CuNdS₂ [No. 14], substitutional zirconium on the neodymium site, at the defect's most favorable μ limit by r2SCAN with HSE06 band edges (remark: further charges may be stable) -> defect formation energy at mid-gap 0.83 eV
Mg₂Ni₃Rh [No. 166], (0001) facet, top layer 3 Ni, then Mg by r2SCAN -> vacuum work function 4.8 eV
B₂Cu₂S₃Se [No. 5], antisite sulfur on the boron sublattice by HSE06 -> trap level Et − Ev (0/+1) 0.24 eV, trap depth Ec − Et (0/+1) 2.33 eV, trap level Et − Ev (−1/0) 1.05 eV, trap depth Ec − Et (−1/0) 1.52 eV, trap level Et − Ev (−2/−1) 1.55 eV, trap depth Ec − Et (−2/−1) 1.02 eV
KZn4P3 [R-3m], Sm on Zn's site, site 6c at 0 0 0.2, in the growth that favours it most by r2SCAN with HSE06 band edges -> energy of formation for net charge +1 with the electron chemical potential at the VBM 1.03 eV
AuGa₂Sc₂ [No. 127], (110) facet, top layer a half-occupied layer of Sc, then 2 Au and, on the other side, top layer a half-occupied layer of Sc, then Ga by r2SCAN -> mean E_surf 1.62 J/m^2, mean tensile surface stress τ (in-plane average) 0.7 N/m
ZrSiO4 [I41/amd], interstitial H by HSE06 -> total magnetic moment in charge state +1 0 μB, total magnetic moment in charge state -1 0 μB
Rb2SrThS4 [P2/m], Ba on Rb's site, site 1e at 0.5 0.5 0, in the growth that favours it most by r2SCAN+rVV10 with HSE06 band edges (remark: further charges may be stable) -> defect formation energy at mid-gap -1.04 eV
FNaO₄PY [No. 12], substitutional sulfur on the fluorine site by r2SCAN with HSE06 band edges (remark: further charges may be stable) -> number of unpaired electrons in the +3 charge state 0.00, number of unpaired electrons in the +2 charge state 1, number of unpaired electrons in the +1 charge state 0.00, number of unpaired electrons in the 0 charge state 1, number of unpaired electrons in the -1 charge state 0.00